Calculated properties

With r²SCAN+rVV10, we obtain for a freestanding (111)-oriented monoclinic HfO2 (P21/c) thin film with a thickness of 8 cation layers (bare) (remark: not checked against measurements; the k-mesh can miss a band edge) an E_vac − E_VBM averaged over both surfaces of 7.18 eV, a mean of the top- and bottom-surface EAs of 2.77 eV and a computed E_gap (counting any surface states) of 4.42 eV.

With one-shot HSE06 on r²SCAN+rVV10 orbitals and geometries, we obtain for a freestanding (100)-oriented monoclinic Hf0.5Zr0.5O2 (P21/c) thin film with a thickness of 6 cation layers (Hf and Zr in alternate planes, 2×1 cell, bare) (remark: this method missed its lab check; the k-mesh can miss a band edge) a bulk-referenced ionization potential (average of the two surfaces) of 8.57 eV.

Calculations on a substrate-free ZrO2 film with a thickness of 8 cation layers, cut parallel to the (010) plane of the polar Pca21 crystal (polar axis c, with 2 × (O replaced by 2 F) on each face per 27 Å² cell) with r²SCAN+rVV10 (remark: not checked against measurements; the k-mesh can miss a band edge) yield an E_vac − E_VBM averaged over both surfaces of 7.83 eV, a mean of the top- and bottom-surface EAs of 3.52 eV and a computed E_gap (counting any surface states) of 4.31 eV.